DFT results

With r2SCAN, we obtain for Ag8SeS2 (C2/m) an interband imaginary permittivity ε″ at 3 eV of 8.2 and an interband imaginary permittivity ε″ at 5 eV of 6.3. Calculations on intermetallic Ru3ZnAl4 (P4/mmm, No. 123) with r2SCAN yield an interband imaginary permittivity ε″ at 0.5 eV of 59, an interband imaginary permittivity ε″ at 0.75 eV of 44, an interband imaginary permittivity ε″ at 1 eV of 33, an interband imaginary permittivity ε″ at 1.25 eV of 21, an interband imaginary permittivity ε″ at 1.5 eV of 15 and an interband imaginary permittivity ε″ at 2 eV of 17. Calculations on intermetallic Ba2Pd3ZnSn4 (P-4m2, No. 115) with r2SCAN yield an interband imaginary permittivity ε″ at 0.5 eV of 54, an interband imaginary permittivity ε″ at 0.75 eV of 37, an interband imaginary permittivity ε″ at 1 eV of 28, an interband imaginary permittivity ε″ at 1.25 eV of 22, an interband imaginary permittivity ε″ at 1.5 eV of 17 and an interband imaginary permittivity ε″ at 2 eV of 13. Calculations on intermetallic Pd3Pt4Al2 (C2/m, No. 12) with r2SCAN yield an interband imaginary permittivity ε″ at 0.5 eV of 90, an interband imaginary permittivity ε″ at 0.75 eV of 57, an interband imaginary permittivity ε″ at 1 eV of 45, an interband imaginary permittivity ε″ at 1.25 eV of 37, an interband imaginary permittivity ε″ at 1.5 eV of 35 and an interband imaginary permittivity ε″ at 2 eV of 27. With r2SCAN, we obtain for intermetallic Ba2MgAg6In (C2/m, No. 12) an interband imaginary permittivity ε″ at 3 eV of 3.7 and an interband imaginary permittivity ε″ at 5 eV of 3.8. With r2SCAN, we obtain for ordered LaPd2Ge1.5Si0.5 (P-4m2, No. 115) an interband imaginary permittivity ε″ at 3 eV of 6.9 and an interband imaginary permittivity ε″ at 5 eV of 7.5. Calculations on intermetallic Mg4PtZn2 (R-3m, No. 166) with r2SCAN yield an interband imaginary permittivity ε″ at 0.5 eV of 51, an interband imaginary permittivity ε″ at 0.75 eV of 44, an interband imaginary permittivity ε″ at 1 eV of 38, an interband imaginary permittivity ε″ at 1.25 eV of 41, an interband imaginary permittivity ε″ at 1.5 eV of 35 and an interband imaginary permittivity ε″ at 2 eV of 23. With r2SCAN, we obtain for intermetallic Y6Pt5Ag (Immm, No. 71) an interband imaginary permittivity ε″ at 0.5 eV of 55, an interband imaginary permittivity ε″ at 0.75 eV of 18, an interband imaginary permittivity ε″ at 1 eV of 9.6, an interband imaginary permittivity ε″ at 1.25 eV of 7.5, an interband imaginary permittivity ε″ at 1.5 eV of 7.8 and an interband imaginary permittivity ε″ at 2 eV of 7.8.